formula	symmetry	theory	result
tetragonal Fr2RbNbTe4	I-42m, #121	r²SCAN+rVV10	first-neighbor distance r(Nb–Te) 2.63 Å; first-neighbor distance r(Rb–Te) 3.55 Å; first-neighbor distance r(Fr–Te) 3.78 Å
Mg2RuZn3	R-3m	r2SCAN	calculated bandgap energy 0.00 eV
tetragonal ZrTaGa	P4/nmm, #129	r2SCAN	plasma frequency 4.54 eV; root-mean-square Fermi velocity 4.37 ×10⁵ m/s; ρλ 11.2 ×10⁻¹⁶ Ω m²; lowest free-carrier plasma energy 3.14 eV; highest plasma frequency ωp in any direction 5.10 eV; product of resistivity and electron mean free path along the most favourable axis 9.08 ×10⁻¹⁶ Ω m²
orthorhombic Co5Ni3	Cmmm, #65	r2SCAN	plasma frequency 6.66 eV; root-mean-square Fermi velocity 4.55 ×10⁵ m/s; ρλ 7.42 ×10⁻¹⁶ Ω m²; lowest free-carrier plasma energy 6.59 eV; highest plasma frequency ωp in any direction 6.73 eV; product of resistivity and electron mean free path along the most favourable axis 7.17 ×10⁻¹⁶ Ω m²